GGA-PBEsol predicts that rhombohedral BaSrTi2O6 in R3m has a K0 of 138 GPa.
MACE-MPA-0+D3(BJ) (machine-learned potential) gives monoclinic PbCd3Se4 in Pm a K0 of 25 GPa.
GGA-PBEsol predicts that LaVNiP2 in I-4m2 has a K0 of 108 GPa.
PET-OMat-S+D3(BJ) (machine-learned potential) gives monoclinic Bi5SbSe2Te7 in Cm a K0 of 40 GPa.